Q: What does LDA on r2SCAN geometries give for slip by 1/6[11-2] on (111) in ZnS (space group F-43m) (in the glide set, under 3% compressive strain along the plane's normal, counting the work against that constant stress) (remark: not checked against measurements)?
A: The unstable stacking energy, atoms relaxed only perpendicular to the fault plane is 1014 mJ/m² and the generalized stacking fault energy (GSFE) at the end of the slip path, relaxed only normal to the fault plane is 26.7 mJ/m².

Task: estimate the HSE06-D3(BJ)//r2SCAN+rVV10 result for the reaction Ta(NMe2)5 → Ta(NMe2)4* + NMe2* (dissociative adsorption) on bare amorphous InGaZnO4 (1.16 nm² cell) (remark: not checked against measurements; one patch of a glass that a learned potential made).
Answer: E_ads before reaction (negative = bound) -2.94 eV

Q: What does RPBE//r2SCAN+rVV10 give for bis(cyclopentadienyl)ruthenium adsorbed on bare NiAl(110) surface (0.92 nm² cell) (remark: not checked against measurements)?
A: The energy of molecular adsorption, with negative values meaning bound is 0.23 eV.

Task: estimate the PBEsol on r2SCAN+rVV10 geometries result for a free-standing slab model of the anatase (I41/amd) TiO2 (100) surface containing 8 cation layers (in-plane lattice relaxed, with areas as cut, bare) (remark: not checked against measurements; these methods wrongly put other TiO2 phases below rutile).
Answer: excess energy over the rutile-type (P42/mnm) bulk crystal 127.1 meV per cation and bulk energy of the corresponding polymorph with respect to rutile (P42/mnm) -63.4 meV per cation

Q: What does HSE06 ΔSCF on r2SCAN+rVV10 geometries give for a C atom (bonded to 2 H, N and C; one of 3 alike) of intact adsorbed NEt3 on amorphous HfO2 surface at a coverage of 6.7 OH per nm² (coverage 0.84 per nm²) (remark: not checked against measurements; one small patch, and a learned potential made the glass)?
A: The core-level C 1s binding-energy shift (relative to C bonded to 2 H, N and C in gaseous NEt3) is -0.97 eV.

Task: estimate the transition-state theory with Eckart tunneling on ωB97M-V//ωB97X-D3(BJ) result for the protolytic elimination of HI from SiH2I2 + HCOOH to form SiH2IOCHO in the gas phase (remark: this method missed its lab check on rates).
Answer: log₁₀[k∞(100 °C)/(cm³ molec⁻¹ s⁻¹)] -24.1, log₁₀[k∞(200 °C)/(cm³ molec⁻¹ s⁻¹)] -22.1, log₁₀[k∞(300 °C)/(cm³ molec⁻¹ s⁻¹)] -20.8 and log₁₀[k∞(400 °C)/(cm³ molec⁻¹ s⁻¹)] -19.8

Q: What does HISS give for an interstitial manganese atom in zinc-blende SiGe (an ordered alloy, net spin 5 μB at charge +2 and 4 μB at charge +1)?
A: The mass-weighted displacement ΔQ between charge states +2 and +1 is 1.35 amu^½ Å and the largest atomic displacement between the +2 and +1 charge states is 0.08 angstrom.

Task: estimate the ωB97M-V/C-PCM//B3LYP-D4 result for hydrolytic Si–O cleavage facilitated by aqueous ethylenediamine in a SiF3-OSi(OH)3 cluster representing SiO2 (3 further explicit waters, etchant at 1 mol/L, associative path) (remark: this method missed its lab check).
Answer: Δ‡G at 25 °C (greatest increase from the reactants or any preceding local minimum) 41.7 kJ mol⁻¹ and common logarithm of the transition-state theory (TST) rate per bond per second in 1 molar etchant at 25 °C 5.5

Task: estimate the HSE06 + a hydrogenic model with r2SCAN's band mass result for Cl on O's site in rhombohedral LaAlO3 (space group R-3c) (remark: r2SCAN misplaces the host's 4f levels; the host's gap may be too narrow; this method missed its lab check).
Answer: trap level Et − Ev (+1/0) 5.41 eV and trap depth Ec − Et (+1/0) 0.01 eV

Task: estimate the r2SCAN with HSE06 band edges result for carbon at the aluminum position in normal spinel magnesium aluminium oxide (with the pure elements as reservoirs) (remark: not checked against measurements).
Answer: formation energy ΔEf with the Fermi level at the center of the bandgap 9.59 eV and energetically most favorable charge state, Fermi level halfway between VBM and CBM 1 e

Q: What does PBEsol give for a single Mo adatom on the Cu_0.75Ge_0.25 top layer of Cu(100) (remark: not checked against measurements; the adatom is metastable, as it's lower once it enters or rearranges the surface; the added element's arrangement is assumed)?
A: The activation energy for adatom hopping along the easiest direction is 0.630 eV and the E_exch, barrier for swapping with a top-layer atom is 0.274 eV.

Task: estimate the r²SCAN result for P on the Al site at the Σ3 (111)[1-10] symmetric tilt grain boundary of CsCl-type RuAl (3.24 solute atoms per nm²).
Answer: smallest distance between an phosphorus atom and any ruthenium atom 2.33 angstrom, Bader-analysis charge state of the phosphorus solute (negative = electrons gained) -0.28 e and grain boundary expansion relative to the clean boundary, measured along the boundary normal 0.02 angstrom

Q: What does rev-vdW-DF2 give for SiH3N(C(CH3)(NCH3))(CH3) adsorbed on Ni/Si-terminated NiSi(010) (axes b < a < c)?
A: The closest N(ads)–Si(surf) contact is 1.88 angstrom, the closest Si(ads)–Ni(surf) contact is 2.22 angstrom, the closest H(ads)–Ni(surf) contact is 1.62 angstrom, the max. C-N bond length (adsorbate) is 1.47 angstrom, the C–C bond distance in the adsorbate is 1.50 angstrom and the N–Si bond length in the adsorbate is 1.84 angstrom.

Task: estimate the r²SCAN result for off-center B on the Ni site in Ni2Si (dinickel silicide) (space group Pnma, #62) (the 4c Ni site whose nearest neighbor is Si at 2.29 Å) (remark: a host atom left its site as it relaxed; another form has nearly the same energy).
Answer: relaxation volume in a 192-site supercell 0.6 Å^3, distance from the point-defect atom to the closest silicon atom 2.02 angstrom, B defect-atom offset from the site center, Δr 0.96 angstrom and net atomic charge of the B defect atom from Bader analysis -1.19 e

Task: estimate the scalar-relativistic r2SCAN result for an isolated pair of neutral Cu and Nb atoms (lowest electronic state found, the interaction energy over the bare nuclei's repulsion) (remark: not checked against measurements).
Answer: ratio of the interatomic potential to the unscreened nuclear Coulomb repulsion at 0.3 Å 0.135, ratio of the interatomic potential to the unscreened nuclear Coulomb repulsion at 0.35 Å 0.105, ratio of the interatomic potential to the unscreened nuclear Coulomb repulsion at 0.4 Å 0.0837, ratio of the interatomic potential to the unscreened nuclear Coulomb repulsion at 0.45 Å 0.0670, ratio of the interatomic potential to the unscreened nuclear Coulomb repulsion at 0.5 Å 0.0545 and ratio of the interatomic potential to the unscreened nuclear Coulomb repulsion at 0.6 Å 0.0360

Task: estimate the RPBE on rescaled r2SCAN geometries result for oxygen diffusing interstitially in TiB2 (titanium diboride) (space group P6/mmm, #191) (remark: not checked against measurements).
Answer: energy barrier to diffusion parallel to the (001) plane uncorrected for zero-point vibrations 0.74 eV and migration energy Em within the (001) plane including r2SCAN ZPE 0.70 eV

Task: estimate the rev-vdW-DF2 result for the CH2C + O → CHC + OH reaction with all species adsorbed on Rh(111) (remark: not checked against measurements).
Answer: energy change of the surface reaction, each species adsorbed on its own 0.62 eV

Task: estimate the r2SCAN+rVV10 result for isolated Li atom on a suspended pristine GaS monolayer (at the transition state for passing through).
Answer: distortion energy of the sheet 1.87 eV

Q: What does optB88-vdW//rev-vdW-DF2 give for the splitting of cyclo[CH2CH2CH2CH2CH2CH2CHCH] into cyclo[CH2CH2CH2CHCH2CH2CHCH] and atomic hydrogen on silicon-terminated IrSi(011) (all species adsorbed, axes b < a < c) (remark: not checked against measurements)?
A: The energy change of the surface reaction, each species adsorbed on its own is -0.14 eV.

Task: estimate the transition-state theory on r2SCAN+rVV10 result for one CH4 molecule in amorphous silicon nitride with 20 at.% incorporated H (SiN:H, simulated as Si44N62H26) (at one cell's bottleneck, in a ring of 9 Si and 9 N atoms, centred 1.72 Å from the nearest atom of the undisturbed glass, closest contact H to H 1.74 Å) (remark: not checked against measurements; the glass is a bond-switching model; uncertain by an order of magnitude or more; a real film may be far more permeable).
Answer: log₁₀[P/(mol m⁻¹ s⁻¹ Pa⁻¹)] (that cell, dilute gas, 25 °C) -46.8, log₁₀[P/(mol m⁻¹ s⁻¹ Pa⁻¹)] (that cell, dilute gas, 200 °C) -35.3 and log₁₀[P/(mol m⁻¹ s⁻¹ Pa⁻¹)] (that cell, dilute gas, 400 °C) -29.5

Q: What does r2SCAN+rVV10 give for Hf0.5Zr0.5O2 + 9.38 at.% Zn (cation basis), orthorhombic Pbca, antipolar, with 4.69% of O sites empty to balance the dopant charge (stress-free, one quasi-random Zr15Hf14Zn3O61 cell)?
A: The mean net Bader charge of Zn is 1.38 e, the mean net Bader charge of Hf is 2.72 e, the mean net Bader charge of Zr is 2.68 e and the mean net Bader charge of O is -1.35 e.

Task: estimate the HSE06 on r2SCAN+rVV10 geometries result for NaCl-type AlN with Zr on 6.25% of cation sites, compensated by 2.08% cation-site vacancies (stress-free, one quasi-random Al44Zr3N48 cell) (remark: not checked against measurements).
Answer: valence-band-edge shift from the wurtzite phase, referenced to the anions -0.42 eV and conduction band minimum relative to that of the wurtzite phase, anion-aligned -0.81 eV

Task: estimate the ωB97M-V//ωB97X-D3(BJ) result for gaseous CF3NO (name: trifluoronitrosomethane).
Answer: ΔE_relax (cation, neutral geometry → cation geometry) -1.09 eV and change in anion energy upon geometry optimization from the neutral structure -0.90 eV

Q: What does unimolecular rate theory on CCSD(T)//PBE0-D3(BJ) give for gaseous CH3Br (10 Pa in 100 Pa of N2) (remark: the same calculation in ωB97M-V missed its lab check on main-group rates)?
A: The log10 of the upper limit to the total single-step unimolecular decomposition rate in s⁻¹ at 100 °C is -27.4, the log10 of the upper limit to the total single-step unimolecular decomposition rate in s⁻¹ at 200 °C is -19.1, the log10 of the upper limit to the total single-step unimolecular decomposition rate in s⁻¹ at 300 °C is -13.7 and the log10 of the upper limit to the total single-step unimolecular decomposition rate in s⁻¹ at 400 °C is -9.9.

Q: What does B2GP-PLYP-D3(BJ)//ωB97X-D3(BJ) give for the gas-phase dissociative electron attachment e⁻ + WOF4(OMe2) → WF4(OMe2)⁻ (as loosely held pieces) + O (remark: not checked against measurements)?
A: The thermochemical threshold Eth(0 K) is 6.09 eV.

Task: estimate the HSE06 result for cobalt at the scandium position in ScAl7N8 (space group Cm, #8) (an ordered alloy, with the pure elements as reservoirs) (remark: a hybrid suits this metal reservoir poorly; not checked against measurements).
Answer: formation energy ΔEf with the Fermi level at the center of the bandgap 3.46 eV, energetically most favorable charge state, Fermi level halfway between VBM and CBM -1 e, defect formation energy of the +2 charge state for EF at the valence band edge 2.68 eV, defect formation energy of the +1 charge state for EF at the valence band edge 2.99 eV, defect formation energy of the 0 charge state for EF at the valence band edge 3.81 eV and defect formation energy of the -1 charge state for EF at the valence band edge 6.15 eV

Task: estimate the PBEsol on r2SCAN geometries result for interstitial Rh in amorphous Ta4N5 (relaxed from the largest voids, mean over sites) (remark: the same calculation in r2SCAN missed its lab check; a learned potential made the glass; the glass settled further at some sites; single hops understate the barrier to diffusion).
Answer: minimum migration energy for one hop 1.25 eV and transition-state solution energy for the easiest hop, relative to bulk rhodium 1.43 eV

Q: What does RPBE + Boltzmann transport give for LiPd2Sn (space group Fm-3m, #225) (remark: the same calculation in r2SCAN missed its lab check; the lattice has imaginary phonons at 295 K in one or more functionals)?
A: The resistivity due to electron-phonon scattering at 295 K is 10.2 uOhm cm, the resistivity due to electron-phonon scattering at 373 K is 13.0 uOhm cm and the resistivity due to electron-phonon scattering at 673 K is 23.6 uOhm cm.

Q: What does rev-vdW-DF2 give for one fluorine atom incorporated on the titanium sublattice of Ti5Si3 at 5.1 Å below the Si/Ti-terminated (0001) face (F relaxes off the site)?
A: The height h of F above the top atoms of the bare surface is -3.76 angstrom, the F displacement from the ideal lattice site is 2.32 angstrom, the shortest F–Ti distance is 2.17 angstrom, the Bader net atomic charge Q(F) is -0.84 e and the max. host atom displacement is 0.13 angstrom.

Task: estimate the r2SCAN+rVV10 result for the reaction [C4H7O]* + Hf(OtBu)4 → OtBu* + [C4H7O]Hf(OtBu)3* (Hf(OtBu)4 = tetrakis(tert-butoxo)hafnium) at a full inhibitor layer of butanal (bound by butanal → C4H7O* + ½ H2; 3.8 per nm²), less one molecule per cell, on clean (0001) surface of ruthenium (1.57 nm² cell).
Answer: transition-state Hf-O distance of the reacting pairs, shorter of the two 2.10 angstrom, TS Hf···O distance, longer reacting contact 2.88 angstrom, transition-state O-Ru distance of the reacting pairs, shorter of the two 2.52 angstrom and TS O···Ru distance, longer reacting contact 3.55 angstrom

Q: What does scalar-relativistic Hartree-Fock give for the Ni + Zn system (two neutral atoms in free space) (lowest electronic state found, relative to the separate atoms) (remark: not checked against measurements)?
A: The two-body interaction energy at 2 Å separation is 2.785 eV and the two-body interaction energy at 2.2 Å separation is 1.623 eV.

Q: What does ωB97X-D3(BJ) give for gaseous TiCpBr3⁺ (doublet, cation of: tribromo(cyclopentadienyl)titanium)?
A: The Hirshfeld charge on Ti is 0.35 e, the total Hirshfeld charge of the cyclopentadienyl group is 0.41 e, the minimum Hirshfeld atomic charge q(Br) is -0.01 e, the most positive Hirshfeld charge on a single Br atom is 0.12 e, the Hirshfeld spin population on the Ti atom is -0.02 and the Cp spin population (Hirshfeld) is 0.02.